First-principles data

RbLi2Bi2SbTe3Se3 (#12), gap: HSE06, wavelength: 500, thickness: 500
functional: r2SCAN with spin-orbit coupling, by independent particles and with the shift to HSE06's gap
polarization anisotropy of the absorption onset with spin-orbit coupling: 0.31 eV
absorption coefficient α at λ = 500 nm (SOC included): 35.21 per μm
maximum theoretical photovoltaic efficiency of a 500 nm thick absorber layer including spin-orbit coupling: 24.5 %
high-frequency dielectric constant in the independent-particle approximation with spin-orbit coupling: 11.86

HfW3Cl10 (C2/m), gap: G0W0, wavelength: 589, thickness: 500
functional: r2SCAN with spin-orbit coupling, by independent particles and with the shift to G0W0's gap
polarization anisotropy of the absorption onset with spin-orbit coupling: 0.02 eV
absorption coefficient α at λ = 589 nm (SOC included): 0 per μm
maximum theoretical photovoltaic efficiency of a 500 nm thick absorber layer including spin-orbit coupling: 0.0 %
high-frequency dielectric constant in the independent-particle approximation with spin-orbit coupling: 4.09
V_d (with SOC): 25.4

BiTeSe (C2/m), gap: HSE06, wavelength: 589, thickness: 500
functional: r2SCAN with spin-orbit coupling, by independent particles and with the shift to HSE06's gap
polarization anisotropy of the absorption onset with spin-orbit coupling: 0.20 eV
absorption coefficient α at λ = 589 nm (SOC included): 31.06 per μm
maximum theoretical photovoltaic efficiency of a 500 nm thick absorber layer including spin-orbit coupling: 15.6 %
high-frequency dielectric constant in the independent-particle approximation with spin-orbit coupling: 21.77